We ran vdW-DF2 on the (110) surface of Ir4Ni5 [I4/mmm] (5.5 Å film) and found that its WF is 5.06 eV. We ran LDA on a (10-10) surface slab of Sr2CaAg6 (t_film ≈ 7 Å, surface ∥ parent {11-20}_hex, Cd replacing the outermost Ag) and found that its WF is 3.70 eV. We ran r2SCAN+D3(BJ)-ATM on the Ag2Cu7 (11-20) surface [No. 162] (6.8 Å thin film) and found that its WF is 4.47 eV. When the (110) surface of Co2Pt [I4/mmm] (7.4 Å film) is calculated with HSE06, the WF is 4.66 eV. When the RuNi3Al4 (110) surface [No. 123] (10.4 Å thin film) is calculated with r2SCAN+rVV10, the WF is 4.90 eV. We ran r2SCAN on the iron (11-20) surface [No. 191] (3.8 Å thin film) and found that its WF is 4.64 eV. As measured, Fe (Im-3m) has a work function of 4.67 eV. We ran HSE06 on the Pt3Ni7 (110) surface [No. 25] (8.4 Å thin film) (remark: doubtful: the cells may be in different spin or electronic states, so their differences needn't come from the stated change) and found that its WF is 4.62 eV. When the MgScZr (100) surface [No. 129] (8.0 Å thin film) is calculated with r2SCAN, the WF is 3.26 eV. When the (10-10) surface of HfRhAs [P-62m] (22.9 Å film) is calculated with PBEsol, the WF is 3.75 eV. We ran HSE06 on the Sr3Mg2Al4 (010) surface [No. 12] (4.8 Å thin film) and found that its WF is 2.46 eV. When the (311) surface of CrRh3 [Pm-3m] (5.6 Å film) is calculated with r2SCAN (remark: doubtful), the WF is 4.38 eV. When the ordered LaGa0.8Al0.2 (101) surface [No. 123] (10.9 Å thin film) is calculated with PBEsol, the WF is 3.23 eV. We ran vdW-DF-cx on a (110) surface slab of Ti3WRu2 (~9 Å thick, outermost Ru replaced by Co) and found that its WF is 3.86 eV. We ran AM05 on the (11-20) surface of ScNbN2 [P63/mmc] (6.1 Å film) and found that its WF is 2.62 eV. When the rhombohedral samarium oxyfluoride (0001) surface (6.4 Å thin film) is calculated with HLE17, the WF is 6.77 eV. When the (101) surface of TaSn2 [I4/mcm] (10.8 Å film) is calculated with rVV10, the WF is 4.46 eV.